| crystal | space group | case | functional | result |
|---|---|---|---|---|
| TiGa2 intermetallic | #141 | (001) face, film 6.0 angstroms in thickness | PBEsol+DMFT | maximum dynamically screened moment of a d shell in the paramagnetic state 0.170 Bohr magnetons; maximum equal-time d-shell moment 1.657 Bohr magnetons; quasiparticle mass renormalisation 1.195 |
| sodium strontium ruthenium oxide (NaSr2RuO6) | #14 | neutral Na-on-Sr antisite defect, 40 atoms/cell | PBEsol+DMFT | maximum dynamically screened moment of a d shell in the paramagnetic state 0.568 Bohr magnetons; maximum equal-time d-shell moment 1.750 Bohr magnetons |
| Ba2YPdO6 | Fm-3m | - | PBEsol+DMFT | maximum dynamically screened moment of a d shell in the paramagnetic state 0.341 Bohr magnetons; maximum equal-time d-shell moment 1.270 Bohr magnetons |
| cobalt selenide (CoSe2) | #12 | (001) face, film 8.0 angstroms in thickness | PBEsol+DMFT | maximum dynamically screened moment of a d shell in the paramagnetic state 0.289 Bohr magnetons; maximum equal-time d-shell moment 1.445 Bohr magnetons; quasiparticle mass renormalisation 1.395 |